DFT results

- MnCo2Pt (space group P4/mmm): HISS C44 -34.41 GPa, maximum local spin moment 4.249 μ_B
- HfTi3C2As2 (space group P3m1): GGA-PBEsol min. optical phonon freq. at Γ (imag. as negative) 102.3 cm⁻¹, phonon contribution to the basal-plane electrical resistivity at room temperature 41.31 μΩ-cm, e-ph resistivity at room temperature (I ∥ c) 29.35 μΩ-cm, total EPC strength λ 0.616, electron mean free path at room temperature 3.713 nm